Task: estimate the DFT-r2SCAN result for CoVWN4 (I-4).
Answer: D<sub>calc</sub> 6.38 g/cm3, energy above the lowest-energy combination of other phases 215 meV/atom, energy of cohesion 5.59 eV atom⁻¹ and DOS at E<sub>F</sub> 0.32 per eV per atom